Simulation summary

| compound | system | functional | remark | quadrupole coupling eQVzz/h of ⁹⁹Tc [MHz] |
|---|---|---|---|---|
| zincite (zinc oxide) | substitutional Tc on the Zn site, charge +1, spin 2, about Cs symmetry, nucleus: Tc with 5 O at 2.05 to 2.19 Å, part of the defect and with the most spin | PBEsol on HSE06 geometries | not checked against measurements | -12.4 |